First-principles data

formula	symmetry	case	method	result
Ga2NAs	P-4m2	-	GGA-PBEsol	minimum optical phonon frequency ω_min at the Γ point (imaginary modes negative) 103.2 cm⁻¹
La2CH2	I-4m2, #119	-	GGA-PBEsol	minimum optical phonon frequency ω_min at the Γ point (imaginary modes negative) -190.5 cm⁻¹
platinum diantimonide	Pa-3, #205	on the lattice of AuSb2	DFT-LDA	minimum optical phonon frequency ω_min at the Γ point (imaginary modes negative) 69.52 cm⁻¹
thallium bismuth selenide	R-3m, #166	+2% biaxial strain in the (0001) plane	SevenNet-l3i5 (machine-learned potential)	minimum optical phonon frequency ω_min at the Γ point (imaginary modes negative) 37.49 cm⁻¹
SnSiO4	F-43m, #216	at 1.5 GPa	GGA-PBEsol	minimum optical phonon frequency ω_min at the Γ point (imaginary modes negative) -134.2 cm⁻¹; average high-frequency dielectric constant 2.218
NaCuSe	P4/nmm, #129	-1% uniaxial strain along [110]	CHGNet 0.3.0 (machine-learned potential)	minimum optical phonon frequency ω_min at the Γ point (imaginary modes negative) 35.23 cm⁻¹
Ag2Al3	P-3m1, #164	-	EAM (force field)	minimum optical phonon frequency ω_min at the Γ point (imaginary modes negative) 52.78 cm⁻¹
AlBN2	P3m1, #156	at 16 GPa	GGA-PBEsol	minimum optical phonon frequency ω_min at the Γ point (imaginary modes negative) 298.1 cm⁻¹; average high-frequency dielectric constant 4.876
LiRuN	P63mc, #186	+0.8% biaxial strain in the (0001) plane	GGA-PBEsol	minimum optical phonon frequency ω_min at the Γ point (imaginary modes negative) 52.28 cm⁻¹
K2PtC2	P-3m1, #164	-	CHGNet 0.3.0 (machine-learned potential)	minimum optical phonon frequency ω_min at the Γ point (imaginary modes negative) 53.27 cm⁻¹
Zn2SeTe	P3m1	-	GGA-PBEsol	minimum optical phonon frequency ω_min at the Γ point (imaginary modes negative) 37.28 cm⁻¹
CaTaO3	Pm-3m, #221	-	GGA-PBE	minimum optical phonon frequency ω_min at the Γ point (imaginary modes negative) -83.13 cm⁻¹